crystal, symmetry, case, method, WF [eV]
CaF2-type platinum dialuminide(100) surface, -, "outermost layer Pt, subsurface 2 Al", r2SCAN, 4.37
Ba3Sc2O7, I4/mmm, "(101) surface, ending in half a plane of Ba over O, Ba and O", r2SCAN, 3.87